DFT results

## ordered PbZr0.5Ti0.5O3 (space group R3m), H replacing O (H_{O}), site 9b at 0.17 0.83 0.29
r²SCAN with HSE06 band edges results
unpaired electrons (charge +1): 0.00
unpaired electrons (charge 0): 1
unpaired electrons (charge -1): 0.00